interface between La (111) and Ta2C (01−11) / r2SCAN+rVV10 / work of separation: 2.71 J/m² / work of adhesion (at most twice the metal's surface energy): 1.70 J/m² / contact angle: 0 degrees / spacing: 2.57 Å
I-42d CdGeAs2(101) on P42/mnm MgF2(110) / r2SCAN+rVV10 / work of separation: 0.375 J/m² / shortest distance across: 2.40 Å / interface dipole: 0.0182 eV
fcc Ag (110)/α-BaCu2S2 (101) junction / r2SCAN+rVV10 (remark: this method failed a lab check: work of separation) / work of separation: 1.25 J/m²
interface between Cu (111) and MgTiO3 (0001) / r2SCAN+rVV10 (remark: this method failed a lab check: a work of adhesion's change between two substrates) / work of separation: 0.830 J/m² / work of adhesion (at most twice the metal's surface energy): 0.830 J/m² / contact angle: 124 degrees
Fm-3m Co2MnSi(111) on F-43m BAs(111)B / r2SCAN+rVV10 (remark: this method failed a lab check: work of separation) / work of separation: 3.67 J/m²
cubic InSb (110)/cubic SrO (100) junction / r2SCAN+rVV10 / work of separation: 0.426 J/m² / shortest distance across: 2.19 Å / interface dipole: 2.01 eV
I4/mmm TiAl3(001) on F-43m ZnTe(100) / r2SCAN+rVV10 (remark: this method failed a lab check: work of separation) / work of separation: 1.68 J/m²
orthorhombic Ag3Sn (100)/cubic BAs (111)B junction / r2SCAN+rVV10 (remark: this method failed a lab check: work of separation) / work of separation: 1.17 J/m²